Calculated properties

PBE run on SrCaTiSnO6 (space group I-4) (remark: doubtful) finished: hole effective mass (harmonic mean over directions) = 2.191 m0